{"compound": "La2 O5 Sn1", "space_group": "Pnma", "system": "neutral oxygen vacancy, O-rich regime", "method": "DFT-r2SCAN", "formation energy [eV]": 3.39}
{"compound": "In1 N1 Ti1 Zr1", "space_group": "P-3m1", "system": "neutral nitrogen vacancy, N-rich regime", "method": "DFT-r2SCAN", "formation energy [eV]": 4.70}